Within r2SCAN, the N_O defect in InBa3O [Pm-3m, no. 221] (12.5% N) is found to have an a of 5.516 Å, a doped-site bond distance d_avg, averaged over the 6 nearest neighbours of 2.714 Å and a ΔV/V (per-atom volumes) of 0.645 %.
Within HSE06, Pd3V2 [P21/m, no. 11] is found to have a density of electronic states g(E) within roughly 0.4 eV on either side of the Fermi level of 0.790 states/eV per atom.
Within r2SCAN+SOC, InPtMg [I4mm, no. 107] is found to have a density of electronic states g(E) within roughly 0.2 eV on either side of the Fermi level of 0.285 states/eV per atom and an avg. Fermi velocity vF of 8.683 10⁵ m/s.
A 2D sheet of TaBSe [R-3m, no. 166] (2 layers) was studied in v2-sregTM, where its density of electronic states g(E) within roughly 0.2 eV on either side of the Fermi level equals 0.199 states/eV per atom.